Computed values

crystal	symmetry	case	theory	remark	net moment [μB/atom]	expt.
SnCoPd<sub>2</sub>	F-43m	-	DFT-r2SCAN	-	0.49	-
Y2Mo2O7	Fd-3m	-0.8% uniaxial strain along [001]	DFT-HSE06	-	0.36	-
Co<sub>2</sub>Ag<sub>2</sub>Ru<sub>3</sub>	C2/m	-	N12	-	0.39	-
CrTiF5	Immm	-	TM	doubtful: the run may have ended in a false, metastable or unconverged electronic or spin state	0.59	CrTiF5 (C2/c): saturation moment per atom 0.254 μB
hexagonal SnMn<sub>3</sub>	-	-	DFT-r2SCAN	-	2.80	-
TiScNa<sub>2</sub>Se<sub>4</sub>	P2/m	-	PBEsol+U+SOC	-	0.13	-
VS2	Pa-3	spins up-up-down-down	PBEsol+U+SOC	-	0.00	-
FeBa<sub>2</sub>F<sub>6</sub>	I4/mmm	spins ferromagnetic	LDA+U	-	0.44	-
Ga<sub>5</sub>FeZr<sub>6</sub>	Immm	-	DFT-PBEsol	-	0.12	-
Pu4As3P	Pm-3m	-	DFT-HSE06	doubtful: the cells may be in different spin or electronic states, so their differences needn't come from the stated change	2.49	-
Al<sub>3</sub>Ni<sub>2</sub>Cr	P4/mmm	-1% biaxial strain in the (001) plane	BEEF-vdW	not the ground state	0.00	-
EuAu	Cmcm	-1.6% biaxial strain in the (001) plane	DFT-PBEsol	-	3.56	-
Ni<sub>2</sub>Co<sub>6</sub>Ru	Immm	-	DFT-r2SCAN	doubtful: two programs disagree under PBEsol	1.47	-
Rh5Co	P-3m1	+0.5% biaxial strain in the (0001) plane	DFT-HSE06	-	0.57	-
UFe2Ge2	I4/mmm	-	r²SCAN+SOC	doubtful	0.36	-
VMg<sub>4</sub>O<sub>5</sub>	I4/m	spins parallel	PBE0-1/3	-	0.30	-
diaboleite (H<sub>4</sub>Pb<sub>2</sub>CuO<sub>4</sub>Cl<sub>2</sub>)	-	-	PBEsol+SOC	-	0.08	-
FeCaO<sub>2</sub>	P4/mmm	-	DFT-PBEsol	-	0.70	-
VSnS<sub>2</sub>Se<sub>2</sub>	P-3m1	-	rMS-RPBEl	-	0.17	-
FePd4Ni4	C2/m	-	DFT-HSE06	-	0.91	-
MnRb<sub>2</sub>F<sub>5</sub>	P4/mmm	on the lattice of Cs2MnF5	rSCAN	-	0.50	-
Cu<sub>2</sub>Ni<sub>5</sub>Cr	I4/mmm	-	DFT-PBEsol	-	0.15	-
molybdenum diselenide	Pa-3	-	r²SCAN+SOC	-	0.68	-
VMnAl2	P4/mmm	+1.5% biaxial strain in the (001) plane	DFT-PBEsol	-	0.52	-
HgMn<sub>3</sub>S<sub>4</sub>	Pmm2	-	DFT-PBEsol	not the ground state	1.85	-
AlCu<sub>6</sub>Ti<sub>5</sub>	Immm	+0.8% biaxial strain in the (010) plane	DFT-r2SCAN	-	0.38	-
CrMg6	Fm-3m	-	DFT (LDA)	not the ground state	0.48	-
CoAg<sub>2</sub>Sr<sub>2</sub>O<sub>2</sub>Se<sub>2</sub>	I4/mmm	-	DFT-PBEsol	-	0.26	-
AlRuCrHf	F-43m	spins up-up-down-down	DFT-PBEsol	-	0.00	-
ScCo2	Fd-3m	-	DFT-r2SCAN	-	0.70	-
HfTiAg3	P4mm	-	DFT-PBEsol	-	0.04	-
GaFe<sub>4</sub>Hf<sub>5</sub>	P4/mmm	-	DFT-PBEsol	-	0.10	-